{"compound": "Fe4Co3Ni", "space_group": "Im-3m", "method": "r²SCAN", "DOS within ~0.4 eV of EF [states/eV per atom]": 0.685, "spin polarization P close to the Fermi level [%]": -58.85, "largest local magnetic moment (spin contribution) [Bohr magnetons]": 3.049}
{"compound": "MgZr2TiBi2", "space_group": "Immm", "method": "GGA-PBE", "DOS within ~0.2 eV of EF [states/eV per atom]": 0.658}
{"compound": "MgZn2-type ScRu2", "method": "r²SCAN", "a [angstrom]": 5.100, "lattice parameter c [angstrom]": 8.630, "theoretical density [g/cm^3]": 8.443, "mean distance to the closest neighbouring atom [angstrom]": 2.673, "observed": "a = 5.195, c = 8.525 Å (MgZn2 type (C14))"}
{"compound": "zinc-blende boron antimonide", "method": "PBE0", "calculated band-gap energy [eV]": 1.94}